FeSbSe in Pmn21 / r²SCAN / D(EF) with spin-orbit interaction 0.06 per eV per atom
K7Pt4(CN)16·6H2O in P-1, #2 / r2SCAN+rVV10 / D(EF) with spin-orbit interaction 0.017 per eV per atom / E_coh (SOC) 4.94 eV atom⁻¹